When a PtGe2/InAs(001) stack is calculated with r²SCAN, the specific interface energy γ_i is 0.618 J m-2.

When Fm-3m NaF(100) on P-3m1 CaMg2Sb2(0001) is calculated with r2SCAN+rVV10, the work of separation per unit area is 0.450 J m-2, the minimum interfacial distance is 2.03 angstrom and the dipole-induced potential shift at the interface is -2.05 eV.

We ran r2SCAN+rVV10 on BaO(001) with a Ru(0001) overlayer and found that its interfacial distance is 2.29 angstrom.

When a PtCoO2(0001) (R-3m)/CaO(100) (Fm-3m) junction is calculated with r2SCAN+rVV10, the minimum interfacial distance is 2.22 angstrom and the dipole-induced potential shift at the interface is 3.58 eV.